DFT results

| Formula | Space group | Theory | Volume per atom [Å³/atom] |
|---|---|---|---|
| S2Se2Te2Zr3 | #12 | r2SCAN+D3(BJ)-ATM | 27.3 |
| GeRu2Zr | #225 | DFT-HSE06 | 15.0 |